According to HSE06 on r2SCAN geometries, an O atom (bonded to 1 In and 2 Ga at 1.84 to 2.15 Å) in InGaZnO₄ (amorphous, low density, 5.53 g/cm³) (defect-free, melt-quenched sample 4) (remark: such values missed their lab check; a learned potential made the glass) has a quadrupole coupling C_Q of ¹⁷O of 5.46 MHz.